Simulation summary

Calculations on a (100) film of VRh8 (about 8 Å thick ({110} on the underlying cubic axes)) with BEEF-vdW yield a vacuum work function of 4.7 eV.
With r2SCAN+SOC, we obtain for the (110) surface of LaZnSi (I41md) (7.5 Å film) a vacuum work function of 3.4 eV.
With LDA, we obtain for a (100)-oriented Ru2YbSi2 surface (I4/mmm, No. 139) (d_slab = 8.3 Å) a vacuum work function of 4.5 eV.
Calculations on a (100)-oriented Ni3GeSi2 surface (P21/m, No. 11) (d_slab = 11.4 Å) with HSE06 yield a vacuum work function of 4.8 eV.